Compound	System	Theory	Remark	Result
the gas-phase reaction Ti(CF3)(NMe2)3 → Ti(CF3)(NMe2)2 + NMe2	-	ωB97M-V//PBE0-D3(BJ)	not checked against measurements; unsure, as CCSD(T) disagrees; a species has a lower, rearranged form	bond dissociation enthalpy at 298 K 342.6 kJ/mol; Gibbs energy of reaction at 298 K and 1 bar 275 kJ/mol; Gibbs energy of reaction at 500 K and 1 bar 230 kJ/mol; Gibbs energy of reaction at 700 K and 1 bar 186 kJ/mol
the gas-phase reaction SnMe3Et → SnMe3 + Et	-	r2SCAN-D4//PBE0-D3(BJ)	-	bond dissociation enthalpy at 298 K 243.2 kJ/mol
the gas-phase reaction ReF5 → ReF4 + F	-	ωB97M(2)//PBE0-D3(BJ)	-	bond dissociation enthalpy at 298 K 386.9 kJ/mol
gas-phase reaction IrCl → Ir + Cl	-	ωB97M-V//PBE0-D3(BJ)	not checked against measurements; spin-orbit coupling is treated only roughly	bond dissociation enthalpy at 298 K 339.4 kJ/mol; Gibbs energy of reaction at 298 K and 1 bar 309 kJ/mol; Gibbs energy of reaction at 500 K and 1 bar 288 kJ/mol; Gibbs energy of reaction at 700 K and 1 bar 266 kJ/mol
the gas-phase reaction InMe2(nPr) → InMe2 + nPr	-	ωB97M-V//PBE0-D3(BJ)	not checked against measurements	bond dissociation enthalpy at 298 K 251.7 kJ/mol; Gibbs energy of reaction at 298 K and 1 bar 198 kJ/mol; Gibbs energy of reaction at 500 K and 1 bar 159 kJ/mol; Gibbs energy of reaction at 700 K and 1 bar 120 kJ/mol
the gas-phase reaction TeCl(OSiMe3) → TeCl + OSiMe3	-	ωB97M(2)//PBE0-D3(BJ)	not checked against measurements; spin-orbit coupling is treated only roughly	bond dissociation enthalpy at 298 K 285.9 kJ/mol
the gas-phase reaction Y(iPr)Cl2 → YCl2 + iPr	-	PBE0-D3(BJ)	not checked against measurements	bond dissociation enthalpy at 298 K 244.9 kJ/mol; reaction entropy at 298 K and 1 bar 183 J/(mol K)
gas-phase reaction W(NtBu)2Br2 → W(NtBu)2Br + Br	-	PBE0-D3(BJ)	-	bond dissociation enthalpy at 298 K 381.5 kJ/mol; reaction entropy at 298 K and 1 bar 160 J/(mol K)
the gas-phase reaction MgCp2(py) → MgCp2 + pyridine	py: pyridine	CCSD(T)//PBE0-D3(BJ)	not checked against measurements	bond dissociation enthalpy at 298 K 40.2 kJ/mol
gas-phase reaction PtCl2(PMe3)2 → PtCl(PMe3)2 + Cl	-	ωB97M-V//PBE0-D3(BJ)	not checked against measurements	bond dissociation enthalpy at 298 K 394.5 kJ/mol; Gibbs energy of reaction at 298 K and 1 bar 349 kJ/mol; Gibbs energy of reaction at 500 K and 1 bar 318 kJ/mol; Gibbs energy of reaction at 700 K and 1 bar 288 kJ/mol
the gas-phase reaction Al(SH)3 → Al(SH)2 + SH	-	CCSD(T)//PBE0-D3(BJ)	not checked against measurements	bond dissociation enthalpy at 298 K 384.7 kJ/mol
the gas-phase reaction WCl5(SMe) → WCl5 + SMe	-	r2SCAN-D4//PBE0-D3(BJ)	not checked against measurements; spin-orbit coupling is treated only roughly	bond dissociation enthalpy at 298 K 159.4 kJ/mol
the gas-phase reaction Pb(NEtMe)4 → Pb(NEtMe)3 + NEtMe	-	ωB97M(2)//PBE0-D3(BJ)	not checked against measurements	bond dissociation enthalpy at 298 K 122.5 kJ/mol
gas-phase reaction SbMe2(SiMe3) → SbMe2 + SiMe3	-	CCSD(T)//PBE0-D3(BJ)	-	bond dissociation enthalpy at 298 K 253.2 kJ/mol
gas-phase reaction GaH2(vinyl) → GaH2 + vinyl	-	ωB97M(2)//PBE0-D3(BJ)	not checked against measurements	bond dissociation enthalpy at 298 K 360.9 kJ/mol
the gas-phase reaction Rh(MeCp)(chd) → Rh(chd) + MeCp	chd: 1,3-cyclohexadiene	ωB97M-V//PBE0-D3(BJ)	not checked against measurements; unsure, as CCSD(T) disagrees; a structure keeps a stray imaginary mode	bond dissociation enthalpy at 298 K 429.2 kJ/mol; Gibbs energy of reaction at 298 K and 1 bar 363 kJ/mol; Gibbs energy of reaction at 500 K and 1 bar 317 kJ/mol; Gibbs energy of reaction at 700 K and 1 bar 273 kJ/mol